At the PBE+D3(BJ) level, a two-dimensional crystal of BiSb₃S₆ (in-plane strain: +1.6%, biaxial) shows an electron affinity of 5.24 eV. At the HSE06@PBE level, a two-dimensional crystal of Ge₂TeSe (εxx = +2%, other strain components zero, x ∥ shortest lattice vector) (remark: doubtful: the k-points may have missed a band edge, or a crossing of bands) shows an electron affinity of 3.44 eV. According to DFT-r2SCAN, a sheet of Ge2SSe has an electron affinity of 3.09 eV. At the DFT-r2SCAN level, a two-dimensional crystal of SnPtSe₄ (in-plane uniaxial ε = +2.4%, ⊥ shortest lattice translation, other dimensions kept constant) shows an electron affinity of 4.74 eV.